[DFT-r2SCAN] intermetallic SrCa2Pt (Pnma): atomic volume = 32.4 Å3/atom